{"formula": "SnPd2Mg3", "sg": "P4/mmm", "xc": "DFT-r2SCAN", "real part of the dielectric function at 633 nm": -22, "ε_2 at 633 nm": 16}
{"formula": "Pd2As", "sg": "Amm2", "xc": "DFT-r2SCAN", "real part of the dielectric function at 633 nm": -6.0, "ε_2 at 633 nm": 18}
{"formula": "Sr3Al3Si2", "sg": "Cmcm", "xc": "DFT-r2SCAN", "real part of the dielectric function at 633 nm": 6.1, "ε_2 at 633 nm": 14}
{"formula": "AuPt2Mg3La3", "sg": "P-62m", "xc": "DFT-r2SCAN", "real part of the dielectric function at 633 nm": -8.0, "ε_2 at 633 nm": 18}